First-principles data

Formula & Symmetry & Method & Remark & Mean atomic volume [Å3/atom] \\
\hline
ZrRhCuIn & F-43m & PET-OMat-S (machine-learned potential) & - & 17 \\
CuFe4AlTe8 & P-42m & PET-OMat-S (machine-learned potential) & not the ground state & 29 \\